DFT results

According to r2SCAN+rVV10, Rb2NaAcCl6 (space group P21/c) has a formation energy from the elements of -2.49 eV/atom. At the r²SCAN level, CaGe$_2$P$_2$ (space group P4$_2$mc) shows a formation energy from the elements of -0.49 eV/atom. At the r2SCAN+rVV10 level, La2NiSb4 (space group P-4m2) shows a formation energy from the elements of -0.95 eV/atom. According to r2SCAN+U+rVV10, CoScCl6 (space group C2) has a formation energy from the elements of -1.54 eV/atom. According to r2SCAN+rVV10, C12H12CdN4O5S (space group P-1) has a formation energy from the elements of -0.36 eV/atom. At the r2SCAN+U level, In$_2$Cr$_2$F$_7$ (space group Cmmm) shows a formation energy from the elements of -2.36 eV/atom. According to r2SCAN+rVV10, Ba2AuSb3 (space group Fmmm) has a formation energy from the elements of -0.90 eV/atom. According to r²SCAN, KPr(CO$_3$)$_2$ (space group C2/c) has a formation energy from the elements of -2.28 eV/atom. At the r²SCAN level, Ba$_4$Au$_3$Sn (space group Pmm2) shows a formation energy from the elements of -0.75 eV/atom. At the r²SCAN level, Ca$_3$PdGa$_3$Si$_2$ (space group P$\bar{6}$2m) shows a formation energy from the elements of -0.60 eV/atom. According to r2SCAN+rVV10, Cs$_2$BeHfTe$_4$ (space group Fddd) has a formation energy from the elements of -1.00 eV/atom. According to r2SCAN+rVV10, Rb$_3$Bi$_2$NpSe$_6$ (space group C2/m) has a formation energy from the elements of -1.21 eV/atom. According to r²SCAN, BaCuTeO$_6$ (space group P312) has a formation energy from the elements of -1.41 eV/atom. According to r2SCAN+rVV10, Li$_2$Ba$_3$Cd$_2$As$_4$ (space group P$\bar{3}$m1) has a formation energy from the elements of -1.01 eV/atom. At the r²SCAN level, Ca3Rh2Si4 (space group C2/m) shows a formation energy from the elements of -0.76 eV/atom. According to r²SCAN, RbAgCeF$_6$ (space group P312) has a formation energy from the elements of -3.12 eV/atom.